DFT results

Mn4GeS8 (F-43m), (001) face, 4.6-Å-thick slab / GGA-PBEsol / surface energy 0.27 J/m2